Computed values

The (010) face of CuGaSiTe₄ (Pc, No. 7) (slab: large) was studied in the study of adsorption in HSE06 (starting from r2SCAN+rVV10's structures), where its adsorption energy E_ads of CO calculated with the HSE06 hybrid functional equals -0.01 eV.

The (010) face of CsCuHfS₃ (Cmcm, No. 63) (slab: large) was studied in the study of adsorption in HSE06 (starting from r2SCAN+rVV10's structures), where its adsorption energy E_ads of CO calculated with the HSE06 hybrid functional equals -0.16 eV.

The (100) surface of Zn2BeTe3 (Imm2) was studied in the study of adsorption in HSE06 (starting from r2SCAN+rVV10's structures), where its adsorption energy E_ads of CO calculated with the HSE06 hybrid functional equals -0.20 eV.

Within the study of adsorption in HSE06 (starting from r2SCAN's structures), the (01-11) face of NiPdAl₃ (P3m1, No. 156) is found to have an adsorption energy E_ads of CO calculated with the HSE06 hybrid functional of -1.41 eV.

The (100) face of CuGaSiTe₂Se₂ (C2, No. 5) (slab: large) was studied in the study of adsorption in HSE06 (starting from r2SCAN+rVV10's structures), where its adsorption energy E_ads of CO calculated with the HSE06 hybrid functional equals -0.56 eV.

The (10-1) face of Cs₂ZrSnTe₄ (P2/c, No. 13) (slab: large) was studied in the study of adsorption in HSE06 (starting from r2SCAN+rVV10's structures), where its adsorption energy E_ads of CO calculated with the HSE06 hybrid functional equals -0.66 eV.

Within the study of adsorption in HSE06 (starting from r2SCAN+rVV10's structures), the (4-3-11) face of KBe₆I₁₃ (R-3, No. 148) is found to have an adsorption energy E_ads of CO calculated with the HSE06 hybrid functional of -0.73 eV.

Within the study of adsorption in HSE06 (starting from r2SCAN+rVV10's structures), the (10-1) face of Ca₃GeI₂ (C2/m, No. 12) (slab: large) is found to have an adsorption energy E_ads of CO calculated with the HSE06 hybrid functional of -0.59 eV.

Within the study of adsorption in HSE06 (starting from r2SCAN+rVV10's structures), the (010) face of Nb₆I₁₃F (Cc, No. 9) is found to have an adsorption energy E_ads of CO calculated with the HSE06 hybrid functional of -0.65 eV.